Calculated properties

Ag2ClI (P3m1) (+1.5% uniaxial strain along [11-20], other dimensions held) was studied in PET-OMAD-S (machine-learned potential), where its E(ε) − E(0) equals 0.838 meV atom⁻¹ and its σ (uniaxial, tension positive) equals 0.607 GPa.

Within EAM (force field), ZrAu4 (I4/m) (-1% biaxial strain in the (001) plane) is found to have an E(ε) − E(0) of 0.173 meV atom⁻¹ and an average in-plane normal stress (+ tensile, − compressive) of -0.214 GPa.

Within GGA-PBEsol, HgSb2SeSCl2 (Cm) (+1% biaxial strain in the (100) plane) is found to have an E(ε) − E(0) of 0.378 meV atom⁻¹ and an average in-plane normal stress (+ tensile, − compressive) of 0.357 GPa.

LaTaO4 (Pbca) (-2.4% biaxial strain in the (001) plane) was studied in PET-OMAD-S (machine-learned potential) (remark: doubtful), where its E(ε) − E(0) equals 16.71 meV atom⁻¹ and its average in-plane normal stress (+ tensile, − compressive) equals -5.298 GPa.